Formula & Space group & System & Functional & Remark & Result \\
\hline
W & Im-3m & step along [1-11] on the (110) surface, unreconstructed, one layer high, from the vicinal (5 4 -1) surface with terraces 11.6 Å wide & RPBE on rescaled PBEsol geometries & such dipoles came out smaller than the few measured ones & step dipole moment per period (positive if it lowers the work function) 0.167 D \\
polar orthorhombic (Pca21) Hf0.5Zr0.5O2 with Sr on 9.38% of the cation sites and compensating vacancies on 4.69% of the O sites & - & stress-free, one quasi-random Zr15Hf14Sr3O61 cell & r2SCAN+rVV10 & - & mean Bader charge of Sr 1.60 e; mean Bader charge of Hf 2.71 e; mean Bader charge of Zr 2.68 e; mean Bader charge of O -1.36 e \\
monoclinic P21/c-phase ZrO2 containing Ce on 12.5% of the cation sites, with the dopants filling one cation plane and then the adjacent one, normal to the polar phase's c axis & - & no external stress, supercell composition Zr28Ce4O64 & GGA-PBEsol & - & shortest edge of the pseudocubic cell 5.181 Å; middle edge of the pseudocubic cell 5.252 Å; longest edge of the pseudocubic cell 5.346 Å \\
low-density amorphous structure of InGaZnO4 at 5.53 grams per cubic centimetre & - & O atom (bonded to 1 In, 2 Ga and 1 Zn; 3.66 Å from the defect) at an O vacancy (charge 0; the missing O was bonded to 1 Ga and 3 Zn; nearest metals Zn at 1.7 Å, Ga at 1.8 Å, Zn at 2.2 Å, Zn at 3.3 Å and Zn at 3.5 Å) & r²SCAN & not checked against measurements; a learned potential made the glass; with the core hole its sign may differ & initial-state O 1s binding-energy shift (relative to its element's mean in the defect-free film) 0.01 eV; initial-state O 1s binding-energy shift (relative to the same atom without the defect) -0.14 eV \\
the reaction Al(N(CH3)2)3F* → Al(N(CH3)2)3* + F* on Al-terminated γ-TiAl(110) & - & - & rev-vdW-DF2 & this method puts whole depositions too far uphill & reaction energy (each species adsorbed separately) 0.22 eV \\
platinum silicide & Pnma, #62 & - & PBEsol + non-self-consistent spin-orbit coupling on rescaled r2SCAN geometries & - & bulk density of states at the Fermi level 0.242 states/(eV atom) \\
H2 adsorbed on Ru(0001), with a full layer of H in fcc hollows & - & coverage 0.99 per nm², intact & r2SCAN+rVV10 & not checked against measurements & adsorption energy (negative if bound) -0.04 eV \\
monoclinic (P21/c) Hf0.5Zr0.5O2 with In on 6.25% of the cation sites and Ta on 6.25% of the cation sites & - & stress-free, one quasi-random Hf14Zr14In2Ta2O64 cell & GGA-PBEsol & not checked against measurements & mean optical permittivity 5.17 \\
interstitial O2 molecule in a-InGaZnO of composition In:Ga:Zn = 1:2:1 & - & E_F = E_C, O2 gas reference & r²SCAN & a learned potential made the glass; not checked against measurements, and a related check on crystals missed; without dispersion & standard deviation over sites beside voids of the formation energy (charge 0) 0.35 eV; standard deviation over sites beside voids of the formation energy (charge -1) 0.37 eV; standard deviation over sites beside voids of the formation energy (charge -2) 0.41 eV \\
the reaction CuCl* → Cu* + Cl* on Al-terminated θ-CuAl2(001) precovered with 15.7 Al per nm² & - & 1.46 nm² cell & RPBE//rev-vdW-DF2 & the surface itself rearranges & energy of the transition state relative to the gas-phase reactant -2.73 eV \\
fcc Ir(111) with a F coverage of 7.8 atoms/nm², randomly deposited and annealed & - & average of 2 samples, 102 Å² surface supercell & r²SCAN & not checked against measurements & fraction of reflected electrons that keep their in-plane wavevector 0.45; fraction of electrons reflected into another band 0.49 \\
solute C at the asymmetric Σ75 (3 -4 0)/(2 -11 10) interface between two CsCl-type NiAl grains misoriented by 52.2° & - & lowest configuration found in the search, areal density 4.88 solute atoms/nm² & GGA-PBEsol & not checked against measurements; the solute changed the boundary's structure; a lower structure may exist & segregation energy from its most stable site in bulk NiAl (negative if bound) (mean per solute atom) -1.86 eV \\
elementary step Al(C2H5)2I* + * → Al(C2H5)I* + C2H5* on Al-terminated Al3Ta(110) & - & - & r2SCAN+rVV10//rev-vdW-DF2 & this method puts whole depositions too far uphill & reaction energy (each species adsorbed separately) 0.32 eV \\
AlCl(ads) on IrAl(110) with Al/Ir termination & - & - & r2SCAN+rVV10//rev-vdW-DF2 & the same calculation in rev-vdW-DF2 missed its lab check on binding energies & harmonic free energy of adsorption at 10 Pa (200 °C) -2.73 eV; harmonic free energy of adsorption at 10 Pa (300 °C) -2.49 eV; harmonic free energy of adsorption at 10 Pa (400 °C) -2.26 eV \\
zinc-blende cadmium(II) sulfide & F-43m, #216 & As replacing Cd & HSE & - & distance from the As atom to its nearest neighbour, S (charge +3) 2.22 Å; displacement of the As atom from the lattice site (charge +3) 0.02 Å; distance from the As atom to its nearest neighbour, S (charge +1) 2.39 Å; displacement of the As atom from the lattice site (charge +1) 0.10 Å \\
amorphous InGaZnO_x (In/Ga/Zn molar ratio 1/3/6) & - & Ga atom (bonded to 4 O; 3.97 Å from the defect) at interstitial H (charge -1; as H on metal; nearest metals Zn at 1.7 Å, In at 1.9 Å, Zn at 2.8 Å, Zn at 2.9 Å and Zn at 3.2 Å) & r²SCAN & such values missed their lab check; a learned potential made the glass; usually not the lowest form at this charge & quadrupole coupling C_Q of ⁷¹Ga -8.4 MHz; field-gradient asymmetry η 0.10 \\
amorphous In-Ga mixed oxide with a molar In-to-Ga ratio of 3:1 & - & In atom (bonded to 5 O; to 6 O without the defect; 2.66 Å from the defect) at an O vacancy (charge +2; the missing O was bonded to 3 In and 1 Ga; nearest metals In at 2.4 Å, In at 2.4 Å, In at 2.7 Å, Ga at 3.0 Å and Ga at 3.5 Å) & HSE06 on r2SCAN geometries & such values missed their lab check, which had only other elements; a learned potential made the glass; includes a lasting rearrangement of the glass & quadrupole coupling C_Q of ¹¹⁵In -284 MHz \\
hydroxylated anatase TiO2(001) with 4.7 terminal OH/nm² after adsorption of 0.8 HF/nm² & - & cell area 1.28 nm² & rev-vdW-DF2//r2SCAN+rVV10 & a rebuilt layer, which a real surface needn't reach & shift of the vacuum level from the unmodified surface (against the potential deep in the slab) -0.16 eV \\
surface reaction Al(CH3)2(ads) + MoF6(ads) → Al(CH3)2F(ads) + MoF5(ads) on Mo(110) & - & - & RPBE//rev-vdW-DF2 & this method puts whole depositions too far uphill; an adsorbed state has a lower form, perhaps behind a barrier; a pose with a barely broken bond is lower & reaction energy (each species adsorbed separately) -2.04 eV \\
gaseous WOF4(AsH3) & - & name: (arsine)tetrafluorooxotungsten & ωB97M-V//ωB97X-D3(BJ) & - & change in the cation's energy on relaxing from the neutral's geometry -1.57 eV; change in the anion's energy on relaxing from the neutral's geometry -0.63 eV \\
an isolated pair of neutral Si and Au atoms & - & lowest electronic state found, classical scattering by the repulsive part of the potential, Au striking Si at rest, by laboratory energy & scalar-relativistic r2SCAN & not checked against measurements & nuclear stopping cross section (at 801 eV) 698 eV Å²; nuclear stopping cross section (at 2404 eV) 1320 eV Å²; nuclear stopping cross section (at 8013 eV) 2320 eV Å²; nuclear stopping cross section (at 24040 eV) 3530 eV Å² \\
gallium(III) arsenide & F-43m, #216 & manganese at a substitutional gallium site at the extrinsic stacking fault on the (111) plane, defect charge of -1 & PBEsol on rescaled r2SCAN geometries (VASP) & not checked against measurements; uncertain by about 0.005 eV from the potential step across the fault & segregation energy (on the site nearest the fault plane, negative if bound, from the side of the polar fault on which the guest's energy is lower) 0.007 eV; segregation energy (on the lowest site near the fault, negative if bound, from the side of the polar fault on which the guest's energy is lower) -0.015 eV \\
MeOH adsorbed on bare monoclinic ZrO2(-111) & - & 0.75 intact molecules per nm² & rev-vdW-DF2//r2SCAN+rVV10 & - & adsorption energy (negative if bound) -1.28 eV \\
niobium metal & Im-3m, #229 & N interstitial, most stable position, N coordination: 6 Nb & r²SCAN & - & vibrational energy ħω of N in the fixed host (lowest of three modes) 55 meV; vibrational energy ħω of N in the fixed host (middle of three modes) 55 meV; vibrational energy ħω of N in the fixed host (highest of three modes) 85 meV \\
hcp Ru(0001) / one sheet of graphene / hcp Ru(0001) junction & - & ordered from the bottom up, 13:16:13 surface-cell coincidence, maximum strain 0.5%, close-packed rows of each crystal rotated from the preceding one's by 14° then 14°, zigzag rows for the 2D layer & rev-vdW-DF2 & the same calculation in r2SCAN missed its lab check; an idealized interface; a layer is distorted or partly rebuilt & work of adhesion (between the graphene and the upper Ru) 1.20 J/m² \\
amorphous InGaZnO_x (In/Ga/Zn molar ratio 1/3/2) & - & In atom (with a share of the trapped electrons; neighbours O at 2.10, 2.10, 2.16, 2.43 and 2.59 Å; nearest metal Ga at 2.60 Å; 2.71 Å from the defect) at interstitial H (charge -1; as a hydroxyl; nearest metals Zn at 2.4 Å, In at 2.7 Å, Ga at 2.7 Å, Zn at 2.7 Å and In at 2.8 Å) & r2SCAN ΔSCF & not checked against measurements; a learned potential made the glass; metals trap two of the electrons, and in HSE06 such forms are almost never as stable as charge +1; includes a lasting rearrangement of the glass; without the cell's charged background, about 0.2 eV higher per unit of positive charge & core-level In 3d binding-energy shift (relative to its element's mean in the defect-free film) -0.81 eV \\
subsurface O interstitial in CoAl(110) (Al/Co termination) & - & oxygen overlayer of 10.3 atoms/nm² (7 per cell), most loosely bound atom at its most stable interstitial site 2.15–4.3 Å deep, others left adsorbed & rev-vdW-DF2 & magnetic, but relaxed without spin & largest displacement of a host atom (in the cell, from all its O atoms together) 1.06 Å; strain energy of the host lattice (in the cell, from all its O atoms together) 4.32 eV \\
reactant complex of the gas-phase oxidative addition Ru(PhEt) + CH3CH2I → Ru(C2H5)(PhEt)I & - & triplet; PhEt: ethylbenzene & ωB97X-D3(BJ) & - & C-I distance (bond that the reaction breaks) 2.14 Å; C-I Mayer bond order (bond that the reaction breaks) 0.98; Ru-C distance (bond that the reaction forms) 3.80 Å; Ru-C Mayer bond order (bond that the reaction forms) 0.03; Ru-I distance (bond that the reaction forms) 2.62 Å; Ru-I Mayer bond order (bond that the reaction forms) 0.60 \\
amorphous InGaZnO_x (In/Ga/Zn molar ratio 1/1/4) & - & O atom (bonded to 1 In and 3 Zn; 2.98 Å from the defect) at an O vacancy holding two H (charge +2; as one H on metal and a hydroxyl; the missing O was bonded to 4 Zn; nearest metals Zn at 2.0 Å, Zn at 2.3 Å, Zn at 2.3 Å, Zn at 2.3 Å and Zn at 3.5 Å) & r²SCAN & not checked against measurements; a learned potential made the glass; without the cell's charged background, about 0.2 eV higher per unit of positive charge; with the core hole its sign may differ & initial-state O 1s binding-energy shift (relative to its element's mean in the defect-free film) 0.28 eV; initial-state O 1s binding-energy shift (relative to the same atom without the defect) -0.18 eV \\
O-terminated TiN(111) with 1 ML O on the sites of the next N layer and H on 1/3 of the O atoms & - & reaction O-H* + RuO4 → O* and (RuO4·H)*, at a gas pressure of 10 Pa, in a 0.93 nm² simulation cell & transition-state theory on rev-vdW-DF2//r2SCAN+rVV10 & this method missed its lab check on sticking probabilities & log10 of the reverse rate constant in s⁻¹ (250 °C) 4.5; log10 of the reaction probability per collision (250 °C) 0.0 \\
gas-phase ion-pair formation e⁻ + GeCl(OMe) → GeCl⁺ + OCH3⁻ + e⁻ & - & - & PBE0-D3(BJ)//ωB97X-D3(BJ) & not checked against measurements & thermochemical threshold energy at 0 K 9.79 eV \\
gas-phase reaction Hf(GeH3)Cl3 → HfCl3 + GeH3 & - & - & a collision-limit estimate on CCSD(T)//PBE0-D3(BJ) & not checked against measurements & log10 of an upper bound on the high-pressure rate constant in s⁻¹ (200 °C) -10.3; log10 of an upper bound on the high-pressure rate constant in s⁻¹ (300 °C) -5.4; log10 of an upper bound on the high-pressure rate constant in s⁻¹ (400 °C) -1.9 \\